{"formula": "scission of the Si-N bond of Si(OH)3-NHSiH3 (a Si3N4 model cluster) by HF2⁻ in aqueous solution", "case": "no further explicit waters, etchant at 1 mol/L, associative path", "xc": "ωB97M-V/SMD//B3LYP-D4", "remark": "this method missed its lab check; with so few waters the barrier may be far off; ωB97M-V's Si-N barriers are far below those from measured etch rates", "gas-phase electronic contribution to ΔG‡ at 25 °C [kJ mol⁻¹]": 57.4, "implicit solvation contribution to the free energy barrier at 25 °C [kJ mol⁻¹]": -29.9, "zero-point energy contribution to the Gibbs free energy of activation at 25 °C [kJ mol⁻¹]": 6.4, "thermal enthalpy part of the Gibbs energy barrier at 25 °C [kJ mol⁻¹]": -4.4, "entropy correction (-TΔS) to the Gibbs activation energy at 25 °C [kJ mol⁻¹]": 11.8}
{"formula": "*Rh(CH2CHCH2)(CO)2 + *O → *Rh(CH2CHCH2)(CO) + *CO2 on Rh(100)", "xc": "harmonic transition-state theory on r2SCAN+rVV10//rev-vdW-DF2", "remark": "the same calculation in rev-vdW-DF2 missed its lab check on barriers; the saddle is only one stage's, and another may be higher; DFT didn't follow the whole path", "common logarithm of the rate constant of the forward reaction in s⁻¹ per site, at 200 °C and unit coverages": -0.5, "common logarithm of the rate constant of the forward reaction in s⁻¹ per site, at 300 °C and unit coverages": 1.8, "common logarithm of the rate constant of the forward reaction in s⁻¹ per site, at 400 °C and unit coverages": 3.4, "base-10 logarithm of the per-site reverse rate constant in s⁻¹ at 300 °C and unit coverages": 5.8}
{"formula": "reaction HfCp2Cl2* + Si* → HfCp2Cl* + SiCl* on Si-terminated HfSi(210) (axes b < c < a)", "xc": "RPBE//rev-vdW-DF2", "remark": "this method puts whole depositions too far uphill", "Δ_rE for separately adsorbed species [eV]": 0.93}
{"formula": "bare amorphous HfO2", "case": "top Hf atom (originally bonded to 5 O) carrying 1 CF3COO (the surface has 1 H on its O atoms), 1.19 nm² cell", "xc": "r2SCAN+rVV10", "remark": "one patch of a glass that a learned potential made", "outward movement of the Hf atom [Å]": 0.14}
{"formula": "reaction W((CH3)3CN)2(N(CH3)2)2(g) + 2 (CH3)2NNH2(g) → W(s) + 4 HN(CH3)2(g) + 3 CH3NCH2(g) + CH3CN(g)", "xc": "RPBE//rev-vdW-DF2", "remark": "this method missed its lab check, putting depositions too far uphill", "E_elec(products) − E_elec(reactants) [eV]": 1.78, "Gibbs free energy of reaction at 200 °C and 1 bar partial pressure of each gas [eV]": -2.57, "Gibbs free energy of reaction at 300 °C and 1 bar partial pressure of each gas [eV]": -3.40, "Gibbs free energy of reaction at 400 °C and 1 bar partial pressure of each gas [eV]": -4.21}
{"formula": "Al2Au", "sg": "Fm-3m, no. 225", "case": "iridium substitutional on gold (Ir_{Au})", "xc": "RPBE on r2SCAN geometries", "remark": "not checked against measurements", "solution energy of Ir relative to bulk Ir and bulk Au [eV]": -1.21}
{"formula": "hydroxylated hexagonal La2O3(0001), with 10.0 OH per nm²", "case": "surface O atom (bonded to O and 5 La; 3.5 Å below the adsorbate-free surface's top heavy atom) beside reacted XeF2 (split into Xe (with no bond to the surface) and 2 × F (on La)), coverage 0.83 per nm²", "xc": "HSE06 ΔSCF on r2SCAN+rVV10 geometries", "remark": "its lab check passed, but had no case like this; one of several forms of this termination; the surface is metastable, as it has a lower form; the substrate's O line converged slowly; other products may be lower; a little less sure, as it converged slowly", "O 1s binding energy shift relative to the substrate peak [eV]": 3.15}
{"formula": "zircon-type HfSiO4", "case": "nickel substitutional on hafnium (Ni_{Hf}), total magnetization (μB): 3 for q = -1, 2 for q = -2", "xc": "DD-r2SCAN", "remark": "a real capture probably passes through an excited state; from an extrapolated curve; such barriers missed their lab check, and real ones can be far lower", "classical hole-capture energy barrier from the crossing of the configuration-coordinate curves, initial charge -2 [eV]": 0.42}